r²SCAN run on SrFeSi in P-6m2 finished: bulk modulus = 55 GPa
r²SCAN run on AgMg₂InS₄ in Cm finished: bulk modulus = 55 GPa
r2SCAN+rVV10 run on SrSn₂Sb₂ in R3̄m finished: bulk modulus = 41 GPa
r²SCAN run on manganese(IV) oxide (MnO₂) in P3̄1m finished: bulk modulus = 250 GPa; vs measured: MnO2 (pyrolusite, P42/mnm): bulk modulus 260 GPa (isothermal)
r²SCAN run on Ba₄LaNi₃O₁₂ in R3̄m finished: bulk modulus = 112 GPa
r²SCAN run on LiGa₂AsS₂ in I4̄m2 finished: bulk modulus = 54 GPa
GGA-PBEsol run on Sc₄MgMn in F4̄3m finished: bulk modulus = 62 GPa
r²SCAN run on NbRh₄Si₂ in P4₂/mnm finished: bulk modulus = 228 GPa